Nb4N3 in #139, osmium on the nitrogen site (Os_{N}), the lowest of the inequivalent sites
functional: RPBE on r²SCAN geometries
remark: not checked against measurements
Os impurity formation energy, referenced to bulk Os and N2: 7.33 eV

platinum dialuminide in #225, unsupported nanowire of diameter 0.94 nm with its axis along [100], made, 24 atoms per repeat, as Al16Pt8, 300 K, current along the wire
functional: PBEsol on rescaled r²SCAN geometries
remark: not checked against measurements
conductance in the ballistic limit: 5.37 G₀
ballistic conductance per unit area: 0.599 ×10¹⁵ S/m²
ratio of ballistic conductance per cross-sectional area to that of the bulk: 0.649
σ/σ_bulk (same constant τ): 0.419

product complex of the gas-phase silylation MnCp2 + SiH4 → Mn(SiH3)Cp + CpH, sextet
functional: ωB97X-D3(BJ)
remark: a ground state's spin is unsure
ΔS(298 K, 1 bar) relative to separated reactants: -110.8 J/(mol K)

O_As at an interfacial As dangling bond with three Ga back-bonds in HfO2/GaAs(110), 1.1 Å into the GaAs from interface 2, the lower (110) face of GaAs against HfO2
functional: r2SCAN meta-GGA
remark: one site in one model; shallow levels aren't counted; the defect moves or rebonds away from this site; includes a wider rearrangement of the stack
stable defect charge at E_F − E_V = 0, with E_V that of GaAs: 0.00 e
stable charge state for the Fermi level at the GaAs conduction band minimum: -2 e

Zn_Si near the interface of an a-SiO2 layer on a-InGaZnO4 (model #2), 1.6 Å into the amorphous SiO2 from interface 2, at a site bonded to 4 O
functional: HISS
remark: one site in one model; includes a wider rearrangement of the stack; involves a charge at which the stack's own anions bond to each other; not converged with the cell's size; the same calculation in HSE06 missed its lab check
U_eff (q = +1): 0.99 eV
U_eff (q = 0): -0.05 eV

interstitial H near the SiO2/Si0.75Ge0.25(001) interface, with the Si0.75Ge0.25 strained to Si, 1.0 Å into the amorphous SiO2 from interface 2, bonded to 1 O at charge +1, bonded to 1 Si at charge -1, Fermi level at the VBM of Si0.75Ge0.25, against H2 molecules
functional: HSE06 hybrid DFT
remark: one site in one model; not checked against measurements
defect formation energy E_f for q = +1: 0.69 eV
defect formation energy E_f for q = -1: 2.02 eV

a-In–Ga–Zn–O with cation ratio In:Ga:Zn = 1:2:1, Ga atom (bonded to 4 O and 1 H; to 4 O without the defect; 1.75 Å from the defect) at an O vacancy with one H 3.9 Å away (charge -1; as H on metal; the missing O was bonded to 1 In, 2 Ga and 1 Zn; the metals nearest to the vacant site are Ga at 1.8 Å, In at 2.0 Å, In at 2.2 Å, Zn at 2.5 Å and In at 3.2 Å)
functional: r2SCAN meta-GGA
remark: not checked against measurements; a learned potential made the glass; the structure isn't a minimum in HSE06; metals trap two of the electrons, and in HSE06 such forms are almost never as stable as charge +1; without the cell's charged background, about 0.2 eV higher per unit of positive charge; with the core hole its sign may differ
ΔE_B(Ga 1s, initial state) with respect to the pristine-film Ga average: -0.29 eV
change in the atom's initial-state Ga 1s binding energy on introducing the defect: -0.03 eV

surface I-transfer reaction between Al(CH3CH(CH2)CH3)2* and CuI* yielding Al(CH3CH(CH2)CH3)2I* and Cu* on Al/Cu-terminated η2-CuAl(001) (b < c < a)
functional: harmonic transition-state theory on optB88-vdW//rev-vdW-DF2
remark: the same calculation in rev-vdW-DF2 missed its lab check on barriers
log10 of the forward rate constant in s⁻¹ at 200 °C, per site at unit coverages: 7.8
log10 of the forward rate constant in s⁻¹ at 300 °C, per site at unit coverages: 8.7
log10 of the forward rate constant in s⁻¹ at 400 °C, per site at unit coverages: 9.3
300 °C reverse rate constant per site at unit coverages, log10(k/s⁻¹): 11.2

amorphous indium gallium oxide (2:1 In:Ga) with one O replaced by F, at an O site originally bonded to Ga at 1.87 Å, Ga at 1.89 Å, In at 2.41 Å, In at 2.47 Å, Fermi level at the conduction band minimum, against ½F2 and ½O2
functional: r2SCAN meta-GGA
remark: a learned potential made the glass; not checked against measurements; one site in one model; includes a lasting rearrangement of the glass
E^f (q = +1): -0.57 eV

amorphous gallium zinc oxide with an atomic Ga:Zn ratio of 2:1, Ga atom (bonded to 4 O and 1 H; to 5 O without the defect; 1.76 Å from the defect) at an O vacancy holding two H (charge +2; as one H on metal and a hydroxyl; the missing O was bonded to 2 Ga and 2 Zn; nearest metals Ga at 1.9 Å, Zn at 1.9 Å, Ga at 2.4 Å, Zn at 2.5 Å and Zn at 3.3 Å)
functional: HSE06 on r²SCAN geometries
remark: such values missed their lab check; a learned potential made the glass; the sign means little, as η is near 1
⁷¹Ga quadrupole coupling C_Q (eQV_zz/h): -18.2 MHz

β-gallium oxide in #12, lithium–chlorine defect pair (Li_{Ga}–Cl_{O}), charge +1, spin 1, on the Ga site with 4 O at a mean 1.84 Å and the O site with 3 Ga at a mean 1.91 Å, about Cs symmetry, nucleus: Ga with 6 O at 1.93 to 2.07 Å, 1.99 Å from the atom with the most spin, mean of 2 alike
functional: HSE06 hybrid DFT
remark: the isotropic part lacks core polarization
gallium-69 hyperfine parameter along the principal axis of weakest coupling: -28.7 MHz
⁶⁹Ga principal hyperfine coupling constant (second largest in magnitude): -28.8 MHz
largest-magnitude principal value of the ⁶⁹Ga hyperfine tensor: -29.5 MHz

zinc-blende GaP in F-43m, Hf on Ga's site, charge 0, spin 1/2, about D2 symmetry, nucleus: Hf with 4 P at 2.49 Å, part of the defect and with the most spin
functional: r²SCAN on HSE06 geometries
N↑ − N↓ in the atom's Voronoi cell: 0.530 electrons

gaseous Sc(NH2)2, name: diamidoscandium
functional: binary-encounter-Bethe (BEB) theory on G0W0 levels//ωB97X-D3(BJ)
remark: not checked against measurements
maximum total electron-impact ionization cross section: 10.8 Å²
electron ionization (EI) cross-section peak energy: 68 eV

hafnium impurity at the (10-12)[1-210] symmetric tilt boundary in hexagonal close-packed ruthenium, one solute atom per 0.69 nm²
functional: DFT (PBEsol)
remark: the same calculation in r2SCAN missed its lab check
E_seg,min (from a bulk Ru substitutional site, negative if bound): -0.93 eV

a-InGaZnO4 (6.9 OH/nm²), reaction OH* + aniline → NHPh* + H2O (surface group's replacement), 1.16 nm² cell
functional: rev-vdW-DF2//r²SCAN+rVV10
remark: not checked against measurements; a higher saddle may lie on the way; one patch of a glass that a learned potential made; the barrier may be largely the molecule's release from another site
activation energy from the adsorbed state: 0.57 eV
energy of the transition state with respect to the infinitely separated reactants: -0.47 eV
backward activation energy from the adsorbed product complex: 0.13 eV

substitutional Si on the Ta site in amorphous TaB2, mean over sites
functional: r2SCAN meta-GGA
remark: not checked against measurements; a learned potential made the glass; only 2 sites gave a value; sites were chosen for an easy hop of the host's atom
relative activation energy for vacancy hopping vs Ta (barrier difference less binding): -1.81 eV

ruthenium monosilicide in #221, in tension along [210], other stresses relaxed
functional: r2SCAN meta-GGA
remark: past the first instability in r2SCAN
true tensile stress at 7.5% strain: 20.3 GPa
true tensile stress at 10% strain: 24.6 GPa
true tensile stress at 12.5% strain: 27.2 GPa
true tensile stress at 15% strain: 28.5 GPa
true tensile stress at 17.5% strain: 29.2 GPa
true tensile stress at 20% strain: 29.5 GPa

one Pb atom on free-standing monolayer h-BN with a four-atom hole (one N and its three neighbours) whose 6 rim atoms each carry one H, where it lands, in a periodic sheet of 74 atoms
functional: HSE06+rVV10 on r²SCAN+rVV10 geometries
highest occupied level relative to vacuum on the atom side: -4.22 eV
LUMO level, with the atom-side vacuum level as zero: -2.28 eV

gas-phase dissociative ionization e⁻ + LaCl2(NHtBu) → LaCl(NHtBu)⁺ + Cl + 2 e⁻
functional: B2GP-PLYP-D3(BJ)//ωB97X-D3(BJ)
remark: not checked against measurements
thermodynamic threshold (T = 0 K): 10.41 eV

MgZnO2 in Pmc21, Co on Mg's site, an ordered alloy
functional: r2SCAN meta-GGA
number of singly occupied orbitals in the +2 charge state: 5
number of singly occupied orbitals in the +1 charge state: 4
number of singly occupied orbitals in the 0 charge state: 3
on-site magnetic moment of Co in the +2 charge state, integrated over the PAW sphere: 3.13 μB
on-site magnetic moment of Co in the +1 charge state, integrated over the PAW sphere: 2.97 μB
on-site magnetic moment of Co in the 0 charge state, integrated over the PAW sphere: 2.62 μB

elementary step CF3CHCHC(CF3)O* → CF3CCHC(CF3)O* + H* on the Al/Cu-terminated θ-CuAl2(101) surface
functional: optB88-vdW//rev-vdW-DF2
remark: not checked against measurements; the surface itself rearranges
reaction energy E_rxn, non-interacting separate adsorbates: 0.18 eV

an O vacancy with added 2 F near the interface of orthorhombic Hf0.5Zr0.5O2(100) on amorphous SiO2, 1.9 Å into the amorphous SiO2 from interface 1
functional: HISS
remark: one site in one model; shallow levels aren't counted
stable charge across the gap of orthorhombic Hf0.5Zr0.5O2: 0.00 e

a free-standing (110) film of 6 cation layers cut from rutile (P42/mnm) SnO2, 2×1 cell, bare, doped with 2 Ga for Sn and 1 O vacancy per 43 Å² cell, dopants in the middle layers
functional: one-shot HSE06 on r²SCAN+rVV10 orbitals and geometries
remark: not checked against measurements
solution energy (taking up β-Ga2O3 and giving off rutile SnO2): 0.847 eV per Ga

amorphous indium zinc oxide (5:1 In:Zn) with one O replaced by F, at an O site originally bonded to Zn at 1.87 Å, Zn at 1.91 Å, In at 2.03 Å
functional: HISS
remark: a learned potential made the glass; not checked against measurements; one site in one model
Fermi level, counted upwards from the conduction band minimum, at which the ion takes two electrons and parts into a neutral O vacancy and a distant ion (charge +1): 0.66 eV